Computed values

Cs₄BeAsP (space group R3m) | HSE06 | formation energy per atom: -0.43 eV/atom